Q: What does DFT-PBEsol give for the (110) surface of chalcopyrite copper indium diselenide (space group I-42d, no. 122) (6.1 Å film)?
A: The electron affinity is 4.53 eV.
As measured, CuInSe2 (I-42d) has an electron affinity of 4.58 eV.